Computed values

VNbSe4 [#14] / PBEsol / net magnetization 0.26 μ_B/atom
HfVSe4 [#10], 2D sheet, number of layers: 1 / PBE+D3(BJ) / net magnetization 0.19 μ_B/atom